{"formula": "tetragonal ThCoSi3(100) surface", "sg": "I4mm", "case": "10.3 Å thick film", "xc": "r²SCAN", "surface energy [J/m2]": 1.4}
{"formula": "wurtzite MgO(10-10) surface", "sg": "P63mc", "case": "8.6 Å thick film", "xc": "SevenNet-l3i5 (machine-learned potential)", "surface energy [J/m2]": 1.2, "measured": "MgO (Fm-3m): mean surface energy = 1.2 J/m² (approximate)"}
{"formula": "rhombohedral ordered Ta0.5Nb0.5C(11-20) surface", "sg": "R-3m", "case": "6.3 Å thick film", "xc": "r²SCAN", "surface energy [J/m2]": 3.3}
{"formula": "cassiterite (SnO2)", "case": "(100) face, 4.8 Å thick film", "xc": "GGA-PBEsol", "surface energy [J/m2]": 1.3}
{"formula": "hexagonal KMo3S3(0001) surface", "sg": "P63/m", "case": "8.8 Å thick film", "xc": "PET-OMAD-S (machine-learned potential)", "surface energy [J/m2]": 0.9}
{"formula": "zinc-blende AlSb(110) surface", "case": "15.2 Å thick film", "xc": "LDA", "surface energy [J/m2]": 0.7}
{"formula": "CsCl-type RuAl(110) surface", "case": "8.5 Å thick film", "xc": "GGA-PBE", "surface energy [J/m2]": 2.2}
{"formula": "tetragonal ScYN2(110) surface", "sg": "P4/mmm", "case": "9.5 Å thick film", "xc": "SevenNet-l3i5 (machine-learned potential)", "surface energy [J/m2]": 0.8}
{"formula": "trigonal AlBN2(11-20) surface", "sg": "P3m1", "case": "4.3 Å thick film", "xc": "GGA-PBEsol", "surface energy [J/m2]": 1.6}
{"formula": "orthorhombic Fe2PtPd(110) surface", "sg": "Pmmm", "case": "6.5 Å thick film", "xc": "WC", "remark": "doubtful: it includes the strain energy of another functional's geometry", "surface energy [J/m2]": 2.2}
{"formula": "rhombohedral Sr2F3Cl(11-20) surface", "sg": "R3m", "case": "8.3 Å thick film", "xc": "PET-MAD-S 1.6 (machine-learned potential)", "surface energy [J/m2]": 0.5}
{"formula": "delta′-Ti2N", "sg": "I41/amd", "case": "(001) surface, 13.2 Å film", "xc": "PET-OMat-S (machine-learned potential)", "surface energy [J/m2]": 1.8}
{"formula": "trigonal AgPd2AuSn2(10-10) surface", "sg": "P-3m1", "case": "12.1 Å thick film", "xc": "GGA-PBEsol", "remark": "doubtful: the cells may differ in a second way, such as a distortion that only some of them made, so their differences needn't come from the stated change", "surface energy [J/m2]": 1.0}
{"formula": "InGaAl2N4", "sg": "P3m1", "case": "(11-20) surface, 6.5 Å film", "xc": "GGA-PBE", "remark": "doubtful: it includes the strain energy of another functional's geometry", "surface energy [J/m2]": 1.5}
{"formula": "ZnSiN2", "sg": "P3m1", "case": "(11-20) surface, 9.1 Å film", "xc": "GGA-PBEsol", "surface energy [J/m2]": 1.1}
{"formula": "monoclinic Li2ScAg2(110) surface", "sg": "C2/m", "case": "6.9 Å thick film", "xc": "PET-OMAD-S (machine-learned potential)", "surface energy [J/m2]": 1.0}
{"formula": "wurtzite ZnS(10-10) surface", "sg": "P63mc", "case": "16.4 Å thick film", "xc": "PET-OMAD-S+D3(BJ) (machine-learned potential)", "surface energy [J/m2]": 0.7}
{"formula": "tetragonal Zr3Si2(100) surface", "sg": "P4/mbm", "case": "10.7 Å thick film", "xc": "GGA-PBE", "surface energy [J/m2]": 2.2}
{"formula": "Zr5CN4", "sg": "C2/m", "case": "(100) surface, 14.0 Å film", "xc": "PET-OMAD-S (machine-learned potential)", "surface energy [J/m2]": 2.9}
{"formula": "monoclinic ordered Sn0.25Ge0.75Se0.5Te0.5(010) surface", "sg": "Cm", "case": "10.3 Å thick film", "xc": "r²SCAN", "remark": "doubtful: it includes the strain energy of another functional's geometry", "surface energy [J/m2]": 0.2}
{"formula": "GaAlAs2", "sg": "Cm", "case": "(010) surface, 4.0 Å film", "xc": "MACE-MPA-0 (machine-learned potential)", "surface energy [J/m2]": 0.6}
{"formula": "monoclinic Sr2ZnWO6(010) surface", "case": "5.7 Å thick film", "xc": "GGA-PBEsol", "remark": "doubtful: it includes the strain energy of another functional's geometry", "surface energy [J/m2]": 1.1}
{"formula": "trigonal CSi3(11-20) surface", "sg": "P3m1", "case": "11.8 Å thick film", "xc": "r²SCAN", "remark": "doubtful: it includes the strain energy of another functional's geometry", "surface energy [J/m2]": 0.6}
{"formula": "wurtzite InSb", "sg": "P63mc", "case": "(10-10) surface, 12.0 Å film", "xc": "GGA-PBEsol", "surface energy [J/m2]": 0.4}
{"formula": "delta-WN", "sg": "P-6m2", "case": "(11-20) surface, 8.5 Å film", "xc": "GGA-PBEsol", "surface energy [J/m2]": 2.0}
{"formula": "monoclinic YTaO4(100) surface", "sg": "P21", "case": "15.5 Å thick film", "xc": "GGA-PBE", "surface energy [J/m2]": 1.0}
{"formula": "tetragonal ordered AlP0.6Sb0.4(100) surface", "sg": "I-4m2", "case": "6.1 Å thick film", "xc": "GGA-PBEsol", "surface energy [J/m2]": 0.8}
{"formula": "cubic ZrPtSi(110) surface", "sg": "F-43m", "case": "10.7 Å thick film", "xc": "rev-vdW-DF2", "remark": "doubtful: it includes the strain energy of another functional's geometry", "surface energy [J/m2]": 2.2}
{"formula": "rock-salt LaAs(110) surface", "sg": "Fm-3m", "case": "10.9 Å thick film", "xc": "r2SCAN+D3(BJ)", "remark": "doubtful: it includes the strain energy of another functional's geometry", "surface energy [J/m2]": 1.4}
{"formula": "cubic Mo(110) surface", "sg": "Im-3m", "case": "17.9 Å thick film", "xc": "revPBE", "remark": "doubtful: it includes the strain energy of another functional's geometry", "surface energy [J/m2]": 2.8, "measured": "Mo (Im-3m): mean surface energy = 2.6 J/m²"}
{"formula": "orthorhombic W2Mo(110) surface", "sg": "Cmme", "case": "6.4 Å thick film", "xc": "PET-MAD-S 1.6 (machine-learned potential)", "surface energy [J/m2]": 3.6}
{"formula": "trigonal BaMg2P2(11-20) surface", "sg": "P-3m1", "case": "13.2 Å thick film", "xc": "r²SCAN", "remark": "doubtful: it includes the strain energy of another functional's geometry", "surface energy [J/m2]": 0.8}